Crystal; Space group; Functional; Result
Mn2Ge; P63/mmc; LDA; "stabilisation energy of non-collinear magnetic order with respect to the lowest-energy collinear order 7.2 meV per magnetic atom; stabilisation energy of non-collinear magnetic order at fixed crystal structure 7.0 meV per magnetic atom; energy gain of the lowest magnetic state found (collinear or noncollinear) over the trial's own order 13.4 meV per magnetic atom; spin-spin angle θij of the nearest noncollinear pair 112 °; m_net per magnetic atom (spins free to rotate) 1.35 μ_B; μ₀M (noncollinearity allowed) 0.73 T"
YMnGa; P-62m; r2SCAN; "stabilisation energy of non-collinear magnetic order with respect to the lowest-energy collinear order 22.2 meV per magnetic atom; stabilisation energy of non-collinear magnetic order at fixed crystal structure 25.3 meV per magnetic atom; noncoplanar stabilization energy relative to the most stable coplanar or collinear spin configuration 0.0 meV per magnetic atom; energy gain of the lowest magnetic state found (collinear or noncollinear) over the trial's own order 22.2 meV per magnetic atom; spin-spin angle θij of the nearest noncollinear pair 117 °; m_net per magnetic atom (spins free to rotate) 0.00 μ_B"
GdNi2B2C; I4/mmm; r2SCAN; "stabilisation energy of non-collinear magnetic order with respect to the lowest-energy collinear order 0.0 meV per magnetic atom; stabilisation energy of non-collinear magnetic order at fixed crystal structure 0.0 meV per magnetic atom; noncoplanar stabilization energy relative to the most stable coplanar or collinear spin configuration 0.0 meV per magnetic atom; energy gain of the lowest magnetic state found (collinear or noncollinear) over the trial's own order 0.0 meV per magnetic atom; m_net per magnetic atom (spins free to rotate) 7.28 μ_B; μ₀M (noncollinearity allowed) 1.30 T"
Al2Cr2S5; P1; r2SCAN; "stabilisation energy of non-collinear magnetic order with respect to the lowest-energy collinear order 0.0 meV per magnetic atom; stabilisation energy of non-collinear magnetic order at fixed crystal structure 0.0 meV per magnetic atom; noncoplanar stabilization energy relative to the most stable coplanar or collinear spin configuration 0.0 meV per magnetic atom; energy gain of the lowest magnetic state found (collinear or noncollinear) over the trial's own order 0.0 meV per magnetic atom; m_net per magnetic atom (spins free to rotate) 0.00 μ_B; μ₀M (noncollinearity allowed) 0.00 T"
FeReN2; P-6m2; r2SCAN; "stabilisation energy of non-collinear magnetic order with respect to the lowest-energy collinear order 0.0 meV per magnetic atom; stabilisation energy of non-collinear magnetic order at fixed crystal structure 0.0 meV per magnetic atom; noncoplanar stabilization energy relative to the most stable coplanar or collinear spin configuration 0.0 meV per magnetic atom; energy gain of the lowest magnetic state found (collinear or noncollinear) over the trial's own order 0.0 meV per magnetic atom; m_net per magnetic atom (spins free to rotate) 3.18 μ_B; μ₀M (noncollinearity allowed) 0.85 T"
CsAgFeF6; C2/c; r2SCAN; "stabilisation energy of non-collinear magnetic order with respect to the lowest-energy collinear order 0.0 meV per magnetic atom; stabilisation energy of non-collinear magnetic order at fixed crystal structure 0.0 meV per magnetic atom; noncoplanar stabilization energy relative to the most stable coplanar or collinear spin configuration 0.0 meV per magnetic atom; energy gain of the lowest magnetic state found (collinear or noncollinear) over the trial's own order 0.0 meV per magnetic atom; m_net per magnetic atom (spins free to rotate) 0.00 μ_B; μ₀M (noncollinearity allowed) 0.00 T"
Mn3Si; Pm-3m; r2SCAN; "stabilisation energy of non-collinear magnetic order with respect to the lowest-energy collinear order 89.3 meV per magnetic atom; stabilisation energy of non-collinear magnetic order at fixed crystal structure 83.9 meV per magnetic atom; energy gain of the lowest magnetic state found (collinear or noncollinear) over the trial's own order 89.3 meV per magnetic atom; spin-spin angle θij of the nearest noncollinear pair 105 °; m_net per magnetic atom (spins free to rotate) 1.26 μ_B; μ₀M (noncollinearity allowed) 0.86 T"
Mn3As; Cmcm; LDA; "stabilisation energy of non-collinear magnetic order with respect to the lowest-energy collinear order 14.2 meV per magnetic atom; stabilisation energy of non-collinear magnetic order at fixed crystal structure 14.2 meV per magnetic atom; energy gain of the lowest magnetic state found (collinear or noncollinear) over the trial's own order 14.2 meV per magnetic atom; spin-spin angle θij of the nearest noncollinear pair 124 °; m_net per magnetic atom (spins free to rotate) 0.22 μ_B; μ₀M (noncollinearity allowed) 0.13 T"